anatase TiO₂, Y_Ti–N_O, charge -1, spin 1/2, about C2v symmetry, nucleus: Y with 5 O at 2.12 to 2.24 Å and 1 N at 2.34 Å, part of the defect, 2.34 Å from the atom with the most spin; r2SCAN on HSE06 geometries (remark: this charge is never the stable one); site spin magnetisation (Voronoi-cell integration): 0.007 electrons
bulk diffusion of Cu in fcc Rh; RPBE (remark: the same calculation in r2SCAN missed its lab check); relative energy of substitutional Cu, referenced to the most stable Cu state there: 0.00 eV; energy of the Cu–vacancy pair on the Rh lattice sites above the Cu ground-state configuration there: 1.67 eV
adsorbate-free Nb(110) surface, ordered monolayer of the carboxylic acid C19H38O2 (R-COOH → RCOO* + ½ H2, R = octadecyl), 4.34 molecules per square nanometre, with 1 in the computational cell; rev-vdW-DF2 (remark: a carboxylate has bent over, and binds through its carbon too); count of tail torsion angles in the gauche state: 0 per cell; average number of bonds formed with the substrate: 9 per molecule; mean bond length between adsorbate O and surface Nb: 2.30 Å; mean bond length between adsorbate C and surface Nb: 2.50 Å
interstitial oxygen near the 4H-SiC(11̄00)/SiO₂ interface, on the a-SiO₂ side, 0.1 Å from interface 2, bonds to Si: 3 at charge +2, 2 at charge -2; HSE06 (remark: one site in one model; one charge is only metastable; its rebonding leaves an atom further out short of a bond; this method missed its lab check; includes rebonding); vertical -1 → 0 trap level referenced to the VBM of 4H-SiC: 0.63 eV; ionic relaxation energy in charge state 0 after a vertical transition from charge state -1: 2.79 eV; ΔQ between the relaxed geometries of charge states 0 and -1: 12.5 amu^½ Å
AlN, Mg_Al–B_Al, charge 0, spin 1/2, about Cs symmetry, nucleus: Mg with 4 N at 2.02 to 2.12 Å, part of the defect, 3.08 Å from the atom with the most spin; PBEsol on HSE06 geometries; C_Q(²⁵Mg): -5.55 MHz; site spin magnetisation (Voronoi-cell integration): 0.000 electrons
MgO, Ti_Mg–Ga_Mg, charge -1, spin 1, about C2v symmetry, nucleus: Ga with 6 O at 2.18 to 2.43 Å, part of the defect, 2.74 Å from the atom with the most spin; PBEsol on HSE06 geometries; ⁶⁹Ga quadrupole coupling constant: -11.3 MHz; site spin magnetisation (Voronoi-cell integration): 0.002 electrons
wurtzite AlN with As on 4.17% of the anion sites, stress-free, Al48N46As2 cell, uniform polarization reversal through the layered hexagonal structure; r2SCAN+rVV10; average displacement of the anions with respect to the cations: 1.185 Å; path-averaged effective charge of an anion: -2.94 e
Ga dangling bond (backed by three N) with the Ga replaced by Si, near the interface of Si₃N₄ on the polar faces of GaN, d = 0.6 Å into GaN, interface 1: Ga-polar GaN(0001)/Si₃N₄; HSE06 (remark: one site in one model); nearest-neighbour distance of the Si atom (Si–N), q = +1: 1.782 Å; net atomic charge on the Si atom from IAO population analysis, charge state +1: 1.07 e; max. Hirshfeld spin per atom (Si, q = +1): 0.53 μB
GaAs, N_As–As_Ga, minimum-energy configuration at every charge state; HSE06; Ω_rel at q = 0: -18.2 Å3; rate of change of formation energy with (001) in-plane biaxial tensile strain at charge 0: 94 meV/%; dE_f/dε for uniaxial stress ∥ [110] (ε > 0 in tension, q = 0, min. over orientations): -19 meV/%; strain sensitivity of the defect formation energy under [110] uniaxial tensile stress, signed maximum over orientations (q = 0): 111 meV/%
otherwise H-covered Si(110), band of the Ge-H stretch of GeH bonded to Ge and two Si (one mode per cell) at the reacting site after the step AsH3(g) → AsH2* + H* (at two bonded surface atoms (bare Ge and bare Ge)), 1.3 nm² cell; rev-vdW-DF2 (remark: the product may have lower forms); avg. bond length (stretching bonds): 1.557 Å
ferroelectric LiTaO3 (R3c), interstitial Ag; HSE06 (remark: a lower state may be missing; a less sure level; a charge may not be stable; the guest may have taken a host atom's site; this method missed its lab check on levels); no-phonon line energy for electron trapping by the defect in charge state +2: 3.82 eV; Franck-Condon shift d_FC for capture of an electron by a center of charge +2: 1.41 eV; mean phonon energy of the q → q − 1 electron-capture transition with q = +2: 57 meV; lower limit on the Huang–Rhys factor for electron capture by a center of charge +2: 24.6; classical NMP barrier (e⁻ capture, initial charge state +2): 1.04 eV; PL band maximum ħω_max for radiative capture of a CBM electron in charge state +2: 2.42 eV
first intermediate in the aqueous cleavage of the Si-O bond of SiF3-OZr(OH)3 (a cluster model of a silicate of Zr) by OH⁻, 3 further explicit waters, etchant at 1 mol/L, associative path; at this point: adduct; B3LYP-D4/C-PCM; d(Si–O) for the bond to the leaving group: 1.623 Å
amorphous In-Ga oxide (In:Ga = 1:2), O atom (bonded to 3 Ga; 2.83 Å from the defect) at an O vacancy holding two H (charge +2; as one H on metal and a hydroxyl; the missing O was bonded to 3 Ga; nearest metals Ga at 2.0 Å, Ga at 2.1 Å, Ga at 2.3 Å, Ga at 2.8 Å and Ga at 3.1 Å); r2SCAN (remark: such values missed their lab check; a learned potential made the glass); ¹⁷O quadrupole coupling C_Q (eQV_zz/h): 5.61 MHz; quadrupole asymmetry parameter η: 0.26
reaction HCOOH* → HCO* + OH* on Ir(211) precovered with 1.6 (MeCp) per nm², 1.82 nm² surface supercell; RPBE//rev-vdW-DF2 (remark: any barrier to entering the layer is left out); transition-state level on the energy profile, with the gas-phase reactant as zero: 0.22 eV
gas-phase H₂O activation by Pt(CH₃)₂(CO) through oxidative addition to yield PtH(CH₃)₂(OH)(CO); PW6B95-D3(BJ)//ωB97X-D3(BJ) (remark: the same calculation in ωB97M-V missed its lab check on transition metals' reaction enthalpies; a species has a lower, rearranged form); H(products) − H(reactants) at 298 K: 58.8 kJ mol⁻¹
NiSi (Pnma, no. 62), osmium diffusing by the vacancy mechanism, substitutional on the Ni site, paired with a Ni vacancy, b < a < c setting; optB86b-vdW on r2SCAN geometries (remark: not checked against measurements; activation energies built on it missed their lab check); activation energy for migration in the [100] direction: 3.06 eV; upper bound on the 3D migration barrier: 3.06 eV; highest saddle-point energy for solute jumps, relative to the most stable solute–vacancy pair: 3.06 eV